Computed values

| compound | symmetry | case | theory | remark | result |
|---|---|---|---|---|---|
| ordered In0.75Ga0.25Te | I422 | +2% biaxial strain in the (001) plane | DFT-r2SCAN | doubtful: the cell may not be fully relaxed | mean distance to the nearest neighbour 3.014 Å; shortest distance from Te to its first shell of neighbours 2.831 Å; longest distance from Te to its first shell of neighbours 2.831 Å |
| C15 ZrW2 | - | +2.25% biaxial strain in the (001) plane, other dimensions held | DFT-PBE | - | mean distance to the nearest neighbour 2.885 Å; shortest distance from W to its first shell of neighbours 2.735 Å; longest distance from W to its first shell of neighbours 2.765 Å |
| In3N2P | Cm | +1.8% shear strain between [001] and [010] | DFT-PBE | - | mean distance to the nearest neighbour 2.254 Å; shortest distance from P to its first shell of neighbours 2.457 Å; longest distance from P to its first shell of neighbours 2.539 Å |
| CoNi3Si2 | P-3m1 | on the lattice of RuNi3Si2 | DFT-PBE | - | mean distance to the nearest neighbour 2.374 Å; mean distance from the Co site to its 14 nearest neighbours 2.599 Å |
| magnesium dibromide | - | freestanding sheet | DFT-r2SCAN | - | mean distance to the nearest neighbour 2.508 Å; height between the outermost atoms 2.990 Å; lattice constant a 4.028 Å; mean distance from the Mg site to its 4 nearest neighbours 2.508 Å |
| ordered Y3Ta0.5Nb0.5O7 | C2/m | +1.5% biaxial strain in the (010) plane, other dimensions held | DFT-PBE | - | mean distance to the nearest neighbour 2.113 Å; shortest distance from Y to its first shell of neighbours 2.205 Å; longest distance from Y to its first shell of neighbours 2.637 Å |
| AuCuO2 | R-3m | on the lattice of LaCuO2 | DFT-r2SCAN | - | mean distance to the nearest neighbour 1.981 Å; mean distance from the Au site to its 6 nearest neighbours 2.431 Å |
| AgVTe2 | R-3m | on the lattice of AgSbTe2 | DFT-PBEsol | - | mean distance to the nearest neighbour 2.945 Å; mean distance from the V site to its 6 nearest neighbours 2.887 Å |
| PTaO4 | Cmcm | on the lattice of PVO4 | DFT-PBE | - | mean distance to the nearest neighbour 1.624 Å; mean distance from the Ta site to its 6 nearest neighbours 2.112 Å |
| SnSSe | Imm2 | on the lattice of MoSSe | PBE+D3(BJ) | - | mean distance to the nearest neighbour 2.481 Å; mean distance from the Sn site to its 6 nearest neighbours 2.811 Å |
| Ru2Rh3CoAl6 | Pmmm | -3% uniaxial strain along [001], other dimensions held | DFT-PBE | - | mean distance to the nearest neighbour 2.513 Å; shortest distance from Rh to its first shell of neighbours 2.473 Å; longest distance from Rh to its first shell of neighbours 3.000 Å |
| ordered SnS1.25Se0.75 | P3m1 | +3% biaxial strain in the (0001) plane, other dimensions held | PBE+D3(BJ) | - | mean distance to the nearest neighbour 2.665 Å; shortest distance from Se to its first shell of neighbours 2.722 Å; longest distance from Se to its first shell of neighbours 2.731 Å |
| tricalcium diphosphide | P-3m1 | +2% uniaxial strain along [11-20], other dimensions held | DFT-PBEsol | - | mean distance to the nearest neighbour 2.873 Å; shortest distance from Ca to its first shell of neighbours 2.822 Å; longest distance from Ca to its first shell of neighbours 3.502 Å |
| antifluorite disodium oxide | - | +2.4% uniaxial strain along [111], other dimensions held | DFT-PBE | - | mean distance to the nearest neighbour 2.429 Å; shortest distance from Na to its first shell of neighbours 2.429 Å; longest distance from Na to its first shell of neighbours 2.479 Å |
| L12 TiPt3 | Pm-3m | on the lattice of VPt3 | DFT-PBEsol | - | mean distance to the nearest neighbour 2.735 Å; mean distance from the Ti site to its 12 nearest neighbours 2.735 Å |
| CuAl2-type Zr2Ni | - | +1.6% biaxial strain in the (001) plane, other dimensions held | DFT-PBE | - | mean distance to the nearest neighbour 2.738 Å; shortest distance from Ni to its first shell of neighbours 2.619 Å; longest distance from Ni to its first shell of neighbours 2.798 Å |
| 24R-carborundum | - | +3% shear strain between [1-100] and [0001] | DFT-PBE | - | mean distance to the nearest neighbour 1.888 Å; shortest distance from C to its first shell of neighbours 1.885 Å; longest distance from C to its first shell of neighbours 1.909 Å |
| PbZnS2 | Cm | on the lattice of PbCdS2 | rev-vdW-DF2 | - | mean distance to the nearest neighbour 2.426 Å; mean distance from the Zn site to its 5 nearest neighbours 2.765 Å |
| silicon dioxide | Pna2_1 | +1.5% shear strain between [100] and [010] | DFT-PBE | - | mean distance to the nearest neighbour 1.626 Å; shortest distance from Si to its first shell of neighbours 1.625 Å; longest distance from Si to its first shell of neighbours 1.627 Å |
| ZrTaC2 | R-3m | +2.4% uniaxial strain along [0001], other dimensions held | DFT-PBEsol | - | mean distance to the nearest neighbour 2.269 Å; shortest distance from Zr to its first shell of neighbours 2.337 Å; longest distance from Zr to its first shell of neighbours 2.337 Å |
| In2GaAlP4 | R3m | on the lattice of In2GaAlAs4 | DFT-r2SCAN | - | mean distance to the nearest neighbour 2.494 Å; mean distance from the P site to its 4 nearest neighbours 2.553 Å |
| VNbO4 | - | sheet | DFT (LDA) | - | mean distance to the nearest neighbour 1.930 Å; height between the outermost atoms 2.281 Å; lattice constant a 2.801 Å; lattice constant b 4.879 Å; mean distance from the O site to its 3 nearest neighbours 1.980 Å |
| HfSnO4 | P4/mmm | on the lattice of HfTiO4 | DFT-r2SCAN | - | mean distance to the nearest neighbour 2.133 Å; mean distance from the Sn site to its 8 nearest neighbours 2.134 Å |
| ordered Sn0.5Si0.5SSe | - | freestanding sheet | DFT-PBE | - | mean distance to the nearest neighbour 2.453 Å; height between the outermost atoms 2.961 Å; lattice constant a 3.587 Å; lattice constant b 6.270 Å; mean distance from the Si site to its 6 nearest neighbours 2.452 Å |
| ordered Ge0.3Si0.7 | Cm | +3% shear strain between [001] and [010] | DFT (LDA) | - | mean distance to the nearest neighbour 2.346 Å; shortest distance from Si to its first shell of neighbours 2.336 Å; longest distance from Si to its first shell of neighbours 2.383 Å |
| ordered Na3CrO4Br0.5Cl0.5 | P4mm | on the lattice of Ag6Cr2O8BrCl | DFT (LDA) | - | mean distance to the nearest neighbour 1.993 Å; mean distance from the Na site to its 6 nearest neighbours 2.482 Å |
| ordered Ba0.5Ca0.5HfO3 | Fm-3m | on the lattice of BaCaTi2O6 | DFT-PBE | - | mean distance to the nearest neighbour 2.140 Å; mean distance from the Hf site to its 6 nearest neighbours 1.977 Å |
| Ba2Pd7Hg3O14 | C2/m | +2.4% uniaxial strain along [001], other dimensions held | DFT-PBE | - | mean distance to the nearest neighbour 2.106 Å; shortest distance from Hg to its first shell of neighbours 2.067 Å; longest distance from Hg to its first shell of neighbours 2.446 Å |
| ordered AlTe0.5Se0.5 | Fmmm | on the lattice of Ga2TeSe | DFT-PBE | - | mean distance to the nearest neighbour 2.704 Å; mean distance from the Al site to its first shell of neighbours 3.144 Å |
| W2MoS4Se2 | - | freestanding sheet, -3% biaxial strain in its plane | DFT-PBEsol | - | mean distance to the nearest neighbour 2.405 Å; height between the outermost atoms 3.371 Å; shortest distance from W to its first shell of neighbours 2.373 Å; longest distance from W to its first shell of neighbours 2.505 Å |
| niobia | Pmmn | +2.25% biaxial strain in the (010) plane, other dimensions held | DFT-r2SCAN | - | mean distance to the nearest neighbour 1.864 Å; shortest distance from O to its first shell of neighbours 1.769 Å; longest distance from O to its first shell of neighbours 2.200 Å |
| nickel disilicide | I4/mcm | +2.4% biaxial strain in the (001) plane, other dimensions held | DFT-PBEsol | - | mean distance to the nearest neighbour 2.443 Å; shortest distance from Ni to its first shell of neighbours 2.422 Å; longest distance from Ni to its first shell of neighbours 2.453 Å |